Simulation summary

With DFT (r2SCAN), we obtain for CrFe4Ir (F-43m) an interband ε2 (3 eV) of 20 and an interband ε2 (5 eV) of 9.2.